formula; system; method; remark; result
amorphous In-Ga-Zn oxide (In:Ga:Zn = 3:1:2); O atom (bonded to 2 In and 1 Ga at 1.82 to 2.08 Å), defect-free, quenched sample 2; r²SCAN with semicore states; "such values missed their lab check; a learned potential made the glass"; ¹⁷O quadrupolar coupling constant C_Q 5.72 MHz
a-InGaZnO4; "O atom (bonded to 1 Ga and 2 Zn; to 1 Ga and 3 Zn without the defect; 2.71 Å from the defect) at an O vacancy (charge 0; the missing O was bonded to 1 In, 1 Ga and 1 Zn; nearest metals In at 1.6 Å, Ga at 1.7 Å, Zn at 2.2 Å, Zn at 3.0 Å and Ga at 3.6 Å)"; HSE06 on r²SCAN geometries; "such values missed their lab check; a learned potential made the glass"; ¹⁷O quadrupolar coupling constant C_Q 3.54 MHz
In-Ga-Zn oxide (amorphous, 2:1:1 metal atomic ratio); "O atom (bonded to 1 In, 2 Ga and 1 Zn; 3.34 Å from the defect) at interstitial H (charge -1; as H on metal; nearest metals Ga at 1.7 Å, Ga at 1.7 Å, Ga at 2.8 Å, Ga at 3.1 Å and Zn at 3.3 Å)"; HSE06 on r²SCAN geometries; "such values missed their lab check; a learned potential made the glass; usually not the lowest form at this charge"; ¹⁷O quadrupolar coupling constant C_Q 3.03 MHz
In-Ga-Zn oxide (amorphous, 1:1:4 metal atomic ratio); "O atom (bonded to 1 In, 1 Ga and 2 Zn; 3.20 Å from the defect) at an O vacancy holding one H (charge +1; as H on metal; the missing O was bonded to 1 In, 1 Ga and 1 Zn; nearest metals In at 1.8 Å, Zn at 2.5 Å, Ga at 2.6 Å, In at 3.2 Å and Zn at 3.4 Å)"; LAK on r²SCAN geometries; "such values missed their lab check; a learned potential made the glass"; ¹⁷O quadrupolar coupling constant C_Q 2.09 MHz
In-Ga-Zn oxide (amorphous, 2:2:1 metal atomic ratio); O atom (bonded to 2 In, 1 Ga and 1 Zn at 1.91 to 2.39 Å), defect-free, quenched sample 1; r²SCAN with semicore states; "such values missed their lab check; a learned potential made the glass"; ¹⁷O quadrupolar coupling constant C_Q -1.78 MHz
In-Ga-Zn oxide (amorphous, 4:2:3 metal atomic ratio); "O atom (bonded to 3 In and 1 Zn; 3.29 Å from the defect) at an O vacancy (charge 0; the missing O was bonded to 3 In and 1 Zn; nearest metals Zn at 1.8 Å, In at 2.1 Å, In at 2.6 Å, In at 2.7 Å and Ga at 3.1 Å)"; LAK on r²SCAN geometries; "such values missed their lab check; a learned potential made the glass"; ¹⁷O quadrupolar coupling constant C_Q -2.29 MHz
amorphous Ga2O3; "O atom (bonded to 3 Ga; 1.58 Å from the defect) at interstitial H (charge -1; as a hydroxyl; nearest metals Ga at 2.6 Å, Ga at 2.6 Å, Ga at 2.8 Å, Ga at 2.8 Å and Ga at 2.9 Å)"; LAK on r²SCAN geometries; "such values missed their lab check; a learned potential made the glass; metals trap two of the electrons, and in HSE06 such forms are almost never as stable as charge +1"; ¹⁷O quadrupolar coupling constant C_Q 3.20 MHz
a-Ga-Zn-O (cation ratio Ga:Zn = 2:1); "O atom (bonded to 2 Ga and 2 Zn; 3.55 Å from the defect) at interstitial H (charge +1; as a hydroxyl; nearest metals Ga at 2.4 Å, Ga at 2.5 Å, Zn at 2.8 Å, Zn at 2.9 Å and Zn at 3.3 Å)"; HSE06 on r²SCAN geometries; "such values missed their lab check; a learned potential made the glass; includes a lasting rearrangement of the glass"; ¹⁷O quadrupolar coupling constant C_Q 2.94 MHz
a-In-Zn-O (cation ratio In:Zn = 2:1); "O atom (bonded to 3 In; to 4 In without the defect; 2.43 Å from the defect) at an O vacancy (charge +2; the missing O was bonded to 3 In; nearest metals In at 2.2 Å, In at 2.2 Å, In at 2.8 Å, In at 3.3 Å and In at 3.6 Å)"; HSE06 on r²SCAN geometries; "such values missed their lab check; a learned potential made the glass; includes a lasting rearrangement of the glass; the sign means little, as η is near 1"; ¹⁷O quadrupolar coupling constant C_Q -5.13 MHz
amorphous In-Ga-Zn oxide (In:Ga:Zn = 3:2:1); O atom (bonded to 1 In and 2 Ga at 1.82 to 2.22 Å), defect-free, quenched sample 2; r2SCAN; "such values missed their lab check; a learned potential made the glass"; "¹⁷O quadrupolar coupling constant C_Q 5.43 MHz; EFG tensor asymmetry 0.16"